Relaxed structures from a DFT study of interstitial Cu at the Ga core of the Lomer edge dislocation in GaP (F-43m)

They can include metastable forms and reference structures, such as a clean host or a free molecule. Learned potentials proposed many of the starting structures, and made any amorphous part.

The defect in the dipole's cell (CuGa280P280, charge +1), relaxed in r2SCAN:
561
Lattice="19.1433 -19.3605 -1.9294 19.1434 19.3605 1.9258 0 0 15.4207" pbc="T T T"
Ga 19.158 -17.304 -0.001
P 17.359 -15.867 -0.002
P 21.172 -15.921 -0.001
Ga 19.65 -11.77 -0.001
Ga 23.482 -11.802 0.002
Ga 15.905 -11.668 -0.001
Ga 12.146 -11.504 -0.001
P 25.484 -10.456 -0.001
P 21.587 -10.386 -0.001
P 10.208 -10.251 -0.001
P 14.076 -10.257 -0.001
P 17.817 -10.334 -0.001
Ga 8.297 -6.412 -0.001
Ga 12.12 -6.412 -0.001
Ga 15.873 -6.309 -0.001
Ga 19.595 -6.223 -0.002
Ga 23.453 -6.21 -0.003
Ga 27.38 -6.123 -0.002
Ga 31.322 -6.121 -0.001
P 10.208 -5.156 -0.001
P 6.46 -5.023 0
P 13.956 -5.022 -0.001
P 17.661 -4.842 -0.002
P 21.473 -4.83 -0.002
P 25.357 -4.772 -0.003
P 33.346 -4.77 -0.002
P 29.351 -4.656 -0.003
Ga 8.998 -1.192 -0.004
Ga 11.421 -1.188 -0.002
Ga 5.293 -0.813 0.005
Ga 15.111 -0.802 0
Ga 1.452 -0.721 0.001
Ga 18.961 -0.721 -0.001
Ga 22.84 -0.672 -0.002
Ga 35.862 -0.672 -0.003
Ga 26.787 -0.575 -0.002
Ga 31.916 -0.574 -0.003
P 18.781 -18.649 1.926
Ga 21.387 -14.553 1.926
Ga 17.578 -14.507 1.926
P 23.398 -13.201 1.926
P 19.538 -13.138 1.926
P 15.834 -12.992 1.926
Ga 10.209 -8.961 1.927
Ga 14.068 -8.965 1.926
Ga 17.822 -8.995 1.926
Ga 21.595 -8.997 1.926
Ga 25.481 -9.022 1.927
Ga 29.349 -9.026 1.93
P 8.275 -7.701 1.927
P 12.142 -7.7 1.926
P 15.947 -7.622 1.926
P 19.689 -7.59 1.926
P 23.529 -7.613 1.925
P 27.415 -7.563 1.925
Ga 10.208 -3.877 1.927
Ga 6.577 -3.716 1.927
Ga 13.839 -3.715 1.926
Ga 17.473 -3.487 1.926
Ga 21.292 -3.455 1.925
Ga 25.227 -3.372 1.925
Ga 33.475 -3.372 1.925
Ga 29.351 -3.222 1.925
P 8.45 -2.424 1.926
P 11.965 -2.424 1.926
P 4.909 -2.139 1.934
P 15.503 -2.133 1.929
P 19.292 -2.069 1.927
P 23.149 -2.035 1.926
P 35.552 -2.034 1.925
P 27.155 -1.928 1.925
P 31.547 -1.928 1.925
Ga 7.822 1.823 1.94
Ga 12.596 1.82 1.928
Ga 3.864 2.006 1.93
Ga 16.552 2.006 1.928
Ga 20.402 2.056 1.926
Ga 24.182 2.118 1.926
Ga 34.522 2.119 1.924
Ga 27.703 2.576 1.925
Ga 31.001 2.576 1.925
P 5.969 3.328 1.933
P 14.446 3.33 1.93
P 18.388 3.44 1.927
P 22.201 3.492 1.926
P 25.761 3.773 1.925
P 32.942 3.773 1.925
P 29.352 4.123 1.925
Ga 8.254 7.421 1.942
Ga 16.077 7.557 1.93
Ga 19.91 7.59 1.927
Ga 23.655 7.692 1.925
Ga 27.415 7.856 1.925
P 10.193 8.888 1.926
P 14.073 8.907 1.925
P 17.971 8.975 1.927
P 21.742 9.027 1.926
P 25.484 9.103 1.925
Ga 19.964 13.138 1.927
Ga 23.687 13.051 1.926
Ga 16.111 13.158 1.93
P 18.09 14.534 1.928
P 21.898 14.517 1.927
P 10.202 2.949 1.966
Ga 12.135 7.452 1.963
Ga 19.161 -17.303 3.853
P 17.361 -15.867 3.853
P 21.177 -15.921 3.853
Ga 19.652 -11.77 3.853
Ga 23.486 -11.803 3.853
Ga 15.906 -11.668 3.854
Ga 12.146 -11.504 3.854
P 25.488 -10.457 3.852
P 21.589 -10.387 3.853
P 10.208 -10.251 3.854
P 14.076 -10.257 3.854
P 17.818 -10.334 3.854
Ga 8.297 -6.412 3.854
Ga 12.12 -6.411 3.854
Ga 15.872 -6.308 3.854
Ga 19.594 -6.222 3.853
Ga 23.451 -6.208 3.853
Ga 27.379 -6.123 3.852
Ga 31.322 -6.124 3.852
P 10.208 -5.155 3.854
P 6.461 -5.022 3.854
P 13.955 -5.021 3.854
P 17.66 -4.842 3.854
P 21.471 -4.829 3.853
P 25.356 -4.771 3.852
P 33.345 -4.772 3.852
P 29.351 -4.656 3.852
Ga 8.998 -1.188 3.854
Ga 11.419 -1.187 3.854
Ga 5.312 -0.797 3.857
Ga 15.102 -0.795 3.855
Ga 1.459 -0.718 3.856
Ga 18.957 -0.719 3.854
Ga 22.838 -0.672 3.853
Ga 35.865 -0.67 3.852
Ga 26.786 -0.575 3.853
Ga 31.917 -0.574 3.852
P 7.415 0.507 3.862
P 12.998 0.512 3.858
P 3.51 0.662 3.857
P 16.904 0.663 3.855
P 20.778 0.711 3.854
P 24.662 0.784 3.853
P 34.041 0.786 3.852
P 28.232 1.296 3.852
P 30.471 1.296 3.852
Ga 10.199 4.456 3.868
Ga 6.139 4.716 3.859
Ga 14.275 4.716 3.856
Ga 18.172 4.807 3.854
Ga 21.982 4.853 3.853
Ga 25.662 5.095 3.852
Ga 33.041 5.095 3.852
Ga 29.352 5.369 3.852
P 8.24 5.968 3.859
P 12.168 5.966 3.854
P 16.159 6.16 3.855
P 20.021 6.222 3.854
P 23.725 6.368 3.853
P 27.42 6.574 3.852
P 31.284 6.575 3.852
Ga 14.076 10.34 3.857
Ga 17.963 10.363 3.855
Ga 21.738 10.365 3.853
Ga 25.493 10.395 3.853
P 16.03 11.748 3.854
P 23.613 11.737 3.853
P 12.141 11.797 3.854
P 19.869 11.77 3.854
Ga 18.267 15.907 3.855
Ga 22.083 15.87 3.856
P 20.267 17.292 3.855
P 18.781 -18.649 5.78
Ga 21.387 -14.553 5.779
Ga 17.578 -14.507 5.78
P 23.398 -13.201 5.779
P 19.538 -13.138 5.78
P 15.834 -12.992 5.781
Ga 10.209 -8.961 5.781
Ga 14.067 -8.965 5.781
Ga 17.821 -8.995 5.781
Ga 21.595 -8.997 5.779
Ga 25.481 -9.022 5.778
Ga 29.349 -9.026 5.774
P 8.275 -7.701 5.782
P 12.142 -7.7 5.781
P 15.946 -7.622 5.781
P 19.689 -7.59 5.78
P 23.529 -7.613 5.78
P 27.415 -7.563 5.779
Ga 10.209 -3.877 5.782
Ga 6.578 -3.715 5.782
Ga 13.839 -3.714 5.782
Ga 17.471 -3.486 5.781
Ga 21.291 -3.455 5.781
Ga 25.227 -3.372 5.78
Ga 33.476 -3.372 5.779
Ga 29.351 -3.222 5.779
P 8.451 -2.425 5.781
P 11.965 -2.423 5.782
P 4.913 -2.134 5.782
P 15.502 -2.131 5.781
P 19.291 -2.068 5.781
P 23.149 -2.035 5.781
P 35.554 -2.034 5.779
P 27.155 -1.928 5.78
P 31.548 -1.927 5.779
Ga 7.847 1.833 5.782
Ga 12.566 1.834 5.782
Ga 3.874 2.01 5.782
Ga 16.541 2.011 5.781
Ga 20.397 2.057 5.781
Ga 24.18 2.119 5.781
Ga 34.523 2.119 5.779
Ga 27.702 2.576 5.78
Ga 31.001 2.576 5.78
P 10.206 2.981 5.782
P 5.98 3.329 5.782
P 14.432 3.332 5.782
P 18.381 3.44 5.781
P 22.198 3.492 5.781
P 25.76 3.773 5.78
P 32.943 3.773 5.78
P 29.351 4.123 5.78
Ga 8.263 7.421 5.782
Ga 12.149 7.422 5.782
Ga 16.072 7.557 5.781
Ga 19.908 7.59 5.781
Ga 23.654 7.692 5.78
Ga 27.414 7.856 5.78
P 10.206 8.882 5.782
P 14.069 8.903 5.782
P 17.969 8.972 5.781
P 21.741 9.026 5.78
P 25.483 9.102 5.78
Ga 19.964 13.137 5.782
Ga 23.688 13.052 5.78
Ga 16.107 13.152 5.782
P 18.087 14.532 5.781
P 21.898 14.516 5.782
Ga 19.158 -17.304 7.708
P 17.359 -15.867 7.708
P 21.172 -15.921 7.707
Ga 19.65 -11.77 7.707
Ga 23.482 -11.802 7.703
Ga 15.905 -11.668 7.708
Ga 12.146 -11.504 7.709
P 25.484 -10.456 7.705
P 21.587 -10.386 7.707
P 10.208 -10.251 7.709
P 14.076 -10.257 7.708
P 17.817 -10.334 7.708
Ga 8.298 -6.412 7.709
Ga 12.12 -6.411 7.709
Ga 15.872 -6.308 7.709
Ga 19.595 -6.223 7.708
Ga 23.453 -6.21 7.708
Ga 27.38 -6.123 7.706
Ga 31.322 -6.121 7.705
P 10.209 -5.155 7.709
P 6.461 -5.022 7.709
P 13.956 -5.021 7.709
P 17.661 -4.842 7.708
P 21.473 -4.83 7.708
P 25.357 -4.772 7.708
P 33.346 -4.771 7.706
P 29.351 -4.656 7.707
Ga 8.998 -1.188 7.709
Ga 11.419 -1.187 7.71
Ga 5.311 -0.797 7.707
Ga 15.102 -0.795 7.708
Ga 1.459 -0.718 7.709
Ga 18.957 -0.718 7.708
Ga 22.838 -0.672 7.708
Ga 35.865 -0.671 7.706
Ga 26.786 -0.575 7.707
Ga 31.917 -0.574 7.707
P 7.415 0.507 7.702
P 12.998 0.512 7.704
P 3.51 0.662 7.708
P 16.904 0.663 7.707
P 20.778 0.711 7.708
P 24.662 0.784 7.708
P 34.041 0.786 7.706
P 28.232 1.296 7.707
P 30.471 1.296 7.707
Ga 10.199 4.456 7.695
Ga 6.139 4.716 7.704
Ga 14.275 4.716 7.707
Ga 18.172 4.807 7.708
Ga 21.982 4.853 7.708
Ga 25.662 5.095 7.708
Ga 33.041 5.095 7.707
Ga 29.352 5.369 7.707
P 8.24 5.968 7.705
P 12.168 5.966 7.71
P 16.159 6.16 7.708
P 20.021 6.222 7.708
P 23.725 6.368 7.708
P 27.42 6.574 7.708
P 31.284 6.575 7.707
Ga 14.076 10.34 7.706
Ga 17.963 10.363 7.707
Ga 21.738 10.365 7.707
Ga 25.493 10.395 7.708
P 16.03 11.748 7.709
P 23.613 11.737 7.708
P 12.141 11.797 7.709
P 19.869 11.769 7.708
Ga 18.269 15.908 7.707
Ga 22.087 15.874 7.708
P 20.269 17.293 7.708
P 18.777 -18.65 9.635
Ga 21.379 -14.554 9.633
Ga 17.575 -14.507 9.635
P 23.386 -13.196 9.633
P 19.534 -13.137 9.635
P 15.833 -12.992 9.636
Ga 10.209 -8.961 9.637
Ga 14.068 -8.965 9.636
Ga 17.823 -8.995 9.636
Ga 21.597 -8.998 9.635
Ga 25.486 -9.026 9.635
Ga 29.351 -9.02 9.634
P 8.275 -7.701 9.637
P 12.142 -7.7 9.636
P 15.947 -7.623 9.636
P 19.691 -7.591 9.636
P 23.532 -7.616 9.636
P 27.417 -7.562 9.635
Ga 10.208 -3.878 9.637
Ga 6.577 -3.717 9.637
Ga 13.839 -3.715 9.637
Ga 17.473 -3.487 9.635
Ga 21.292 -3.456 9.635
Ga 25.227 -3.372 9.635
Ga 33.476 -3.371 9.634
Ga 29.351 -3.222 9.634
P 8.45 -2.424 9.637
P 11.965 -2.424 9.637
P 4.909 -2.139 9.63
P 15.504 -2.133 9.634
P 19.292 -2.069 9.635
P 23.15 -2.035 9.635
P 35.553 -2.034 9.634
P 27.155 -1.928 9.635
P 31.547 -1.928 9.634
Ga 7.822 1.823 9.623
Ga 12.595 1.82 9.635
Ga 3.864 2.006 9.634
Ga 16.552 2.006 9.634
Ga 20.402 2.056 9.635
Ga 24.182 2.118 9.635
Ga 34.522 2.119 9.634
Ga 27.703 2.576 9.635
Ga 31.001 2.576 9.635
P 10.202 2.948 9.597
P 5.969 3.328 9.63
P 14.446 3.33 9.633
P 18.388 3.44 9.635
P 22.201 3.492 9.636
P 25.761 3.773 9.635
P 32.942 3.773 9.635
P 29.352 4.123 9.635
Ga 8.254 7.421 9.621
Ga 12.135 7.452 9.601
Ga 16.077 7.557 9.632
Ga 19.91 7.59 9.635
Ga 23.655 7.692 9.635
Ga 27.415 7.856 9.635
P 10.193 8.888 9.638
P 14.073 8.907 9.638
P 17.971 8.974 9.635
P 21.742 9.026 9.635
P 25.484 9.103 9.635
Ga 19.965 13.138 9.634
Ga 23.689 13.052 9.635
Ga 16.111 13.158 9.633
P 18.09 14.534 9.634
P 21.899 14.517 9.634
P 7.399 0.491 11.543
Ga 10.08 4.391 11.47
Ga 6.113 4.714 11.55
Ga 19.149 -17.306 11.564
P 17.354 -15.867 11.563
P 21.157 -15.918 11.563
Ga 19.652 -11.771 11.563
Ga 23.488 -11.804 11.563
Ga 15.907 -11.668 11.564
Ga 12.147 -11.504 11.564
P 25.497 -10.465 11.563
P 21.591 -10.388 11.563
P 10.21 -10.251 11.564
P 14.077 -10.257 11.564
P 17.819 -10.334 11.564
Ga 8.297 -6.413 11.564
Ga 12.12 -6.412 11.564
Ga 15.873 -6.309 11.564
Ga 19.596 -6.223 11.563
Ga 23.453 -6.21 11.563
Ga 27.38 -6.122 11.563
Ga 31.323 -6.12 11.562
P 10.208 -5.156 11.564
P 6.46 -5.023 11.564
P 13.956 -5.022 11.564
P 17.661 -4.842 11.563
P 21.473 -4.83 11.563
P 25.357 -4.771 11.563
P 33.346 -4.77 11.562
P 29.351 -4.655 11.562
Ga 8.998 -1.192 11.567
Ga 11.421 -1.188 11.566
Ga 5.293 -0.813 11.559
Ga 15.111 -0.802 11.562
Ga 1.452 -0.721 11.564
Ga 18.961 -0.721 11.563
Ga 22.84 -0.672 11.563
Ga 35.862 -0.672 11.562
Ga 26.787 -0.575 11.563
Ga 31.916 -0.574 11.562
P 13.008 0.504 11.56
P 3.502 0.659 11.562
P 16.91 0.66 11.561
P 20.781 0.71 11.563
P 24.663 0.784 11.563
P 34.04 0.785 11.561
P 28.232 1.296 11.562
P 30.471 1.295 11.562
Ga 14.32 4.713 11.556
Ga 18.188 4.805 11.563
Ga 21.989 4.852 11.563
Ga 25.665 5.094 11.563
Ga 33.04 5.095 11.562
Ga 29.353 5.369 11.562
P 8.214 5.969 11.551
P 12.224 5.991 11.564
P 16.185 6.166 11.562
P 20.031 6.224 11.563
P 23.73 6.369 11.563
P 27.421 6.575 11.563
P 31.284 6.575 11.562
Ga 14.086 10.357 11.554
Ga 17.967 10.365 11.562
Ga 21.74 10.366 11.562
Ga 25.494 10.395 11.563
P 23.615 11.738 11.562
P 12.143 11.801 11.564
P 16.038 11.756 11.56
P 19.872 11.771 11.562
Ga 18.267 15.907 11.563
Ga 22.084 15.87 11.561
P 20.267 17.292 11.562
P 18.777 -18.65 13.492
Ga 21.379 -14.554 13.493
Ga 17.575 -14.507 13.491
P 23.387 -13.196 13.493
P 19.534 -13.137 13.492
P 15.833 -12.992 13.492
Ga 10.209 -8.961 13.492
Ga 14.068 -8.965 13.492
Ga 17.823 -8.995 13.492
Ga 21.597 -8.998 13.491
Ga 25.486 -9.025 13.49
Ga 29.351 -9.02 13.491
P 8.275 -7.701 13.492
P 12.142 -7.7 13.492
P 15.947 -7.623 13.492
P 19.691 -7.591 13.491
P 23.532 -7.616 13.49
P 27.417 -7.562 13.49
Ga 10.208 -3.88 13.492
Ga 6.575 -3.719 13.492
Ga 13.84 -3.716 13.492
Ga 17.474 -3.488 13.491
Ga 21.293 -3.456 13.491
Ga 25.228 -3.373 13.49
Ga 33.475 -3.372 13.491
Ga 29.351 -3.222 13.49
P 8.449 -2.428 13.492
P 11.965 -2.426 13.492
P 4.908 -2.139 13.492
P 15.505 -2.134 13.492
P 19.292 -2.069 13.491
P 23.15 -2.035 13.491
P 35.552 -2.034 13.49
P 27.156 -1.928 13.49
P 31.547 -1.928 13.49
Ga 7.667 1.769 13.492
Ga 12.619 1.807 13.492
Ga 3.835 2 13.493
Ga 16.566 2.001 13.491
Ga 20.407 2.054 13.491
Ga 24.184 2.117 13.491
Ga 34.519 2.118 13.489
Ga 27.703 2.576 13.49
Ga 31 2.576 13.49
P 10.21 2.913 13.492
P 14.463 3.332 13.492
P 5.923 3.35 13.492
P 18.396 3.44 13.491
P 22.204 3.492 13.491
P 25.762 3.773 13.49
P 32.94 3.774 13.49
P 29.351 4.123 13.49
Cu 11.418 4.902 13.492
Ga 8.274 7.409 13.492
Ga 12.203 7.517 13.492
Ga 16.097 7.556 13.492
Ga 19.918 7.59 13.491
Ga 23.658 7.692 13.491
Ga 27.416 7.856 13.49
P 10.211 8.888 13.492
P 14.12 8.943 13.492
P 17.983 8.978 13.492
P 21.748 9.028 13.491
P 25.486 9.103 13.491
Ga 19.964 13.137 13.491
Ga 23.687 13.051 13.49
Ga 16.11 13.157 13.492
P 18.089 14.534 13.491
P 21.898 14.517 13.49
P 7.399 0.491 15.441
P 13.008 0.504 15.424
P 3.502 0.659 15.424
P 16.91 0.66 15.421
P 20.781 0.71 15.419
P 24.663 0.784 15.419
P 34.04 0.785 15.417
P 28.232 1.296 15.418
P 30.471 1.296 15.418
Ga 6.113 4.714 15.434
Ga 14.32 4.713 15.427
Ga 18.188 4.805 15.42
Ga 21.989 4.852 15.419
Ga 25.665 5.094 15.418
Ga 33.04 5.095 15.418
Ga 29.353 5.369 15.418
P 8.214 5.969 15.433
P 12.224 5.991 15.42
P 16.185 6.166 15.421
P 20.031 6.224 15.419
P 23.73 6.369 15.418
P 27.421 6.575 15.418
P 31.284 6.575 15.418
Ga 14.086 10.357 15.429
Ga 17.967 10.365 15.421
Ga 21.74 10.366 15.419
Ga 25.494 10.395 15.418
P 23.614 11.738 15.418
P 12.143 11.801 15.42
P 16.038 11.756 15.423
P 19.872 11.771 15.419
Ga 18.267 15.907 15.419
Ga 22.082 15.869 15.419
P 20.266 17.292 15.419
Ga 10.081 4.391 15.514
